Ti–N bond breaking by H2PO4⁻(aq) in the Ti(OH)3-NHTi(OH)3 cluster model of an oxidized Ti nitride surface (3 additional explicit water molecules, 1 M etchant, pathway in which the metal first binds the incoming group) was studied in ωB97M-V/C-PCM//B3LYP-D4 (remark: this method missed its lab check; the change with temperature is unreliable; the metal has fewer neighbors than in many solids, so may react far more easily than its film; the metal may hold too few waters; ωB97M-V's barriers on metals are below measured ones; forms with a further bridge, which can be much lower, were left out), where its log10 of the reaction rate per bond in 1/s from the Eyring equation at 80 °C with 1 M etchant equals 7.9 and its log10 of the reaction rate per bond in 1/s from the Eyring equation at 160 °C with 1 M etchant equals 9.0.
the aqueous cleavage of the Si-Si bond of Si(AsH2)(SiH3)(OH)-SiH3 (a cluster model of silicon with arsenic) by F⁻ (3 further explicit waters, etchant at 1 mol/L, associative path) was studied in r2SCAN-D4/SMD//B3LYP-D4 (remark: this method missed its lab check; the change with temperature is unreliable), where its log10 of the reaction rate per bond in 1/s from the Eyring equation at 80 °C with 1 M etchant equals 0.7.
the aqueous cleavage of the Si-Si bond of SiH2(OH)-SiH2PH2 (a cluster model of phosphorus-doped silicon) by HF2⁻ (3 further explicit waters, etchant at 1 mol/L, associative path) was studied in PBE0-D3(BJ)/SMD//B3LYP-D4 (remark: this method missed its lab check; the change with temperature is unreliable), where its log10 of the reaction rate per bond in 1/s from the Eyring equation at 80 °C with 1 M etchant equals 1.1.
H3O⁺-mediated Ti–O bond hydrolysis in Ti(OH)3–OTi(OH)3 (TiO2 cluster model) in aqueous solution (explicit solvation by 3 extra waters, 1 molar etchant, hydrolytic mechanism) was studied in LC-ωPBE-D3(BJ)/SMD//B3LYP-D4 (remark: this method missed its lab check; the change with temperature is unreliable; the metal has fewer neighbors than in many solids, so may react far more easily than its film; the metal may hold too few waters; ωB97M-V's barriers on metals are below measured ones; forms with a further bridge, which can be much lower, were left out), where its log10 of the reaction rate per bond in 1/s from the Eyring equation at 80 °C with 1 M etchant equals 4.3 and its log10 of the reaction rate per bond in 1/s from the Eyring equation at 160 °C with 1 M etchant equals 3.7.
Within r2SCAN-D4/SMD//B3LYP-D4, H3O⁺-mediated Si–O bond hydrolysis in Si(OH)F2–OSi(OH)3 (SiO2 cluster model) in aqueous solution (3 added explicit waters, c(etchant) = 1 mol/L, along the associative path) (remark: this method missed its lab check; the change with temperature is unreliable; probably too high, as the hydronium must stay beside the bond) is found to have a log10 of the reaction rate per bond in 1/s from the Eyring equation at 80 °C with 1 M etchant of 1.5 and a log10 of the reaction rate per bond in 1/s from the Eyring equation at 160 °C with 1 M etchant of 1.5.
the Si–H bond-breaking reaction of the model silicon cluster SiH(SiH3)2-H with OH⁻ in water (2 added explicit waters, c(etchant) = 1 mol/L, along the associative path) was studied in LC-ωPBE-D3(BJ)/SMD//B3LYP-D4 (remark: this method missed its lab check; the change with temperature is unreliable; rough, as its top isn't a saddle), where its log10 of the reaction rate per bond in 1/s from the Eyring equation at 80 °C with 1 M etchant equals 1.2.
Within PBE0-D3(BJ)/SMD//B3LYP-D4, the SiH(GeH3)2-SiH3 + H2O2 reaction in water (Si-Si bond oxidation, SiGe cluster model) (extra explicit H2O: 3, etchant: 1 mol/L, mechanism: one-step oxidation) (remark: this method missed its lab check; the change with temperature is unreliable) is found to have a log10 of the reaction rate per bond in 1/s from the Eyring equation at 80 °C with 1 M etchant of -6.6.
the aqueous cleavage of the Si-O bond of Si(OH)F2-OSiH3 (a cluster model of SiO2) by F⁻ (no further explicit waters, etchant at 1 mol/L, associative path) was studied in DLPNO-CCSD(T)/CBS//B3LYP-D4 plus ωB97M-V/SMD solvation (remark: this method missed its lab check; the change with temperature is unreliable; with so few waters the separated reactants lie too high, so the etchant seems too reactive), where its log10 of the reaction rate per bond in 1/s from the Eyring equation at 80 °C with 1 M etchant equals -0.7.
Within r2SCAN-D4/SMD//B3LYP-D4, the aqueous cleavage of the Si-N bond of Si(NHSiH3)3-NH2 (a cluster model of silicon nitride) by HF with H3O⁺ (3 further explicit waters, etchant at 1 mol/L, its parts already together, associative path) (remark: this method missed its lab check; the change with temperature is unreliable; ωB97M-V's Si-N barriers are far below those from measured etch rates) is found to have a log10 of the pseudo-first-order Eyring rate constant per bond in s⁻¹ at 80 °C and 1 mol/L preassociated etchant of 6.5.
the reaction of HF with GeH(SiH3)F–SiH3 (model compound for SiGe) that cleaves the Ge–Si linkage in aqueous solution (3 added explicit waters, c(etchant) = 1 mol/L, along the associative path) was studied in ωB97M-V/C-PCM//B3LYP-D4 (remark: this method missed its lab check; the change with temperature is unreliable; ωB97M-V's barriers for Ge and SiGe are far above those from measured etch rates), where its log10 of the reaction rate per bond in 1/s from the Eyring equation at 80 °C with 1 M etchant equals -12.9.
the cleavage of the Si-H bond in Si(OH)F2-H by aqueous F⁻ (3 added explicit waters, c(etchant) = 1 mol/L, along the associative path) was studied in PBE0-D3(BJ)/SMD//B3LYP-D4 (remark: this method missed its lab check; the change with temperature is unreliable), where its log10 of the reaction rate per bond in 1/s from the Eyring equation at 80 °C with 1 M etchant equals -1.2.
the aqueous cleavage of the Si-O bond of Si(CH3)3-OSi(OH)3 (a cluster model of a silylated oxide or low-k film) by acetic acid (3 further explicit waters, etchant at 1 mol/L, associative path) was studied in LC-ωPBE-D3(BJ)/SMD//B3LYP-D4 (remark: this method missed its lab check; the change with temperature is unreliable), where its log10 of the reaction rate per bond in 1/s from the Eyring equation at 80 °C with 1 M etchant equals -6.9.
aqueous Ge-O scission with HCl as the etching species (GeF3-OSiH3 cluster for SiGe oxide) (associative reaction path, 1 M etchant as a preformed complex, 3 added explicit waters) was studied in ωB97M-V/C-PCM//B3LYP-D4 (remark: this method missed its lab check; the change with temperature is unreliable), where its log10 of the pseudo-first-order Eyring rate constant per bond in s⁻¹ at 80 °C and 1 mol/L preassociated etchant equals 4.7.
Within LC-ωPBE-D3(BJ)/SMD//B3LYP-D4, the aqueous-phase peracetic acid oxidation of the Ge-Si bond in a Ge(SiH3)F2-SiH3 cluster representing SiGe (microsolvated by 3 additional H2O, c(etchant) = 1 mol/L, oxidation in multiple steps) (remark: this method missed its lab check; the change with temperature is unreliable; ωB97M-V's barriers for Ge and SiGe are far above those from measured etch rates) is found to have a log10 of the reaction rate per bond in 1/s from the Eyring equation at 80 °C with 1 M etchant of -2.7.
Within PBE0-D3(BJ)/SMD//B3LYP-D4, the aqueous cleavage of the Hf-N bond of Hf(OH)3-NH2 (a cluster model of the oxidised surface of a nitride of Hf) by HF (3 further explicit waters, etchant at 1 mol/L, a path on which the metal first binds the new group) (remark: this method missed its lab check; the change with temperature is unreliable; the metal has fewer neighbors than in many solids, so may react far more easily than its film; the metal may hold too few waters; ωB97M-V's barriers on metals are below measured ones) is found to have a log10 of the reaction rate per bond in 1/s from the Eyring equation at 80 °C with 1 M etchant of 4.7.
the aqueous cleavage of the Si-O bond of Si(OCH3)2(CH2OC(O)(CH2CH2CH3))-OCH3 by acid hydrolysis with H3O⁺ (3 added explicit waters, c(etchant) = 1 mol/L, along the associative path) was studied in LC-ωPBE-D3(BJ)/SMD//B3LYP-D4 (remark: this method missed its lab check; the change with temperature is unreliable; probably too high, as the hydronium must stay beside the bond), where its log10 of the reaction rate per bond in 1/s from the Eyring equation at 80 °C with 1 M etchant equals 0.4 and its log10 of the reaction rate per bond in 1/s from the Eyring equation at 160 °C with 1 M etchant equals 0.6.